DFT results

Y$_4$ScSe$_4$ (I4/m, no. 87) / r2SCAN / net magnetization: 0.00 Bohr magnetons per atom
LaPtO3 (P21/m) / r2SCAN / net magnetization: 0.20 Bohr magnetons per atom
KCrP$_4$O$_{12}$ (C2/m, no. 12) / r2SCAN+U / net magnetization: 0.17 Bohr magnetons per atom
V$_5$Ge$_3$ (I4/mcm, no. 140) / r2SCAN / net magnetization: 0.00 Bohr magnetons per atom
TiNb (Pmma, no. 51) / r2SCAN / net magnetization: 0.00 Bohr magnetons per atom
SnMoO2 (P2/c) / r2SCAN+U / net magnetization: 0.00 Bohr magnetons per atom
WCo2Rh (Amm2) / r2SCAN / net magnetization: 0.00 Bohr magnetons per atom
CsGd$_2$Ag$_3$Te$_5$ (Cmcm, no. 63) / r2SCAN+rVV10 / net magnetization: 0.00 Bohr magnetons per atom